- O diffusion along the Σ13 (431)[-111] symmetric tilt grain boundary in bcc Mo: RPBE (remark: the same calculation in r2SCAN missed its lab check) relative energy of substitutional O, referenced to the most stable O state there 0.54 eV, relative energy of interstitial O, referenced to the most stable O state there 0.00 eV
- O grain boundary diffusion along the Σ9 (114)[1-10] symmetric tilt boundary in fcc Rh: PBEsol (remark: the same calculation in r2SCAN missed its lab check) relative energy of substitutional O, referenced to the most stable O state there 0.87 eV, relative energy of interstitial O, referenced to the most stable O state there 0.00 eV